We ran r²SCAN on Sc2BC2 [I4/mmm] and found that its interband ε2 (0.5 eV) is 10, its interband ε2 (0.75 eV) is 7.7, its interband ε2 (1 eV) is 8.7, its interband ε2 (1.25 eV) is 11, its interband ε2 (1.5 eV) is 9.8 and its interband ε2 (2 eV) is 8.9.
When ZrB₁₂ [Fm3̄m, #225] is calculated with r²SCAN, the interband ε2 (3 eV) is 8.7 and the interband ε2 (5 eV) is 13.
When HfNbRh₆ [P6̄m2, #187] is calculated with r²SCAN, the interband ε2 (3 eV) is 26 and the interband ε2 (5 eV) is 12.
When La₄ZnGa₃ [I4/mmm, #139] is calculated with r²SCAN, the interband ε2 (0.5 eV) is 22, the interband ε2 (0.75 eV) is 24, the interband ε2 (1 eV) is 39, the interband ε2 (1.25 eV) is 43, the interband ε2 (1.5 eV) is 36 and the interband ε2 (2 eV) is 24.
When In₃AsS₂ [Immm, #71] is calculated with r²SCAN, the interband ε2 (3 eV) is 12 and the interband ε2 (5 eV) is 8.0.
When Sc₂IrPtIn₄ [Amm2, #38] is calculated with r²SCAN, the interband ε2 (3 eV) is 16 and the interband ε2 (5 eV) is 9.2.
We ran r²SCAN on HfTiAs [I4/mmm, #139] and found that its interband ε2 (3 eV) is 14 and its interband ε2 (5 eV) is 11.
We ran r²SCAN on Sc₆GaAs₂ [P6̄2m, #189] and found that its interband ε2 (3 eV) is 9.2 and its interband ε2 (5 eV) is 8.2.
We ran r²SCAN on Y₆NiZn₅ [Cmmm, #65] and found that its interband ε2 (3 eV) is 12 and its interband ε2 (5 eV) is 5.0.
When CaCuSn [P6̄m2, #187] is calculated with r²SCAN, the interband ε2 (3 eV) is 8.4 and the interband ε2 (5 eV) is 6.0.
We ran r²SCAN on ScRhInAl₄ [P4/mmm, #123] and found that its interband ε2 (3 eV) is 15 and its interband ε2 (5 eV) is 9.9.
We ran r²SCAN on Nb₄SnB₂P [P6̄m2, #187] and found that its interband ε2 (3 eV) is 15 and its interband ε2 (5 eV) is 14.
We ran r²SCAN on Pd₁₂Ga₃Sb [P4/mmm, #123] and found that its interband ε2 (3 eV) is 13 and its interband ε2 (5 eV) is 5.5.
We ran r²SCAN on SrCaPt₂Ga₂ [P3̄m1, #164] and found that its interband ε2 (0.5 eV) is 49, its interband ε2 (0.75 eV) is 23, its interband ε2 (1 eV) is 12, its interband ε2 (1.25 eV) is 7.3, its interband ε2 (1.5 eV) is 13 and its interband ε2 (2 eV) is 12.
When VCuGaAl [Pmmm, #47] is calculated with r²SCAN, the interband ε2 (0.5 eV) is 17, the interband ε2 (0.75 eV) is 13, the interband ε2 (1 eV) is 14, the interband ε2 (1.25 eV) is 18, the interband ε2 (1.5 eV) is 16 and the interband ε2 (2 eV) is 17.
When Sr₂In₄Ga₃Al [P4̄m2, #115] is calculated with r²SCAN, the interband ε2 (0.5 eV) is 47, the interband ε2 (0.75 eV) is 23, the interband ε2 (1 eV) is 19, the interband ε2 (1.25 eV) is 22, the interband ε2 (1.5 eV) is 28 and the interband ε2 (2 eV) is 30.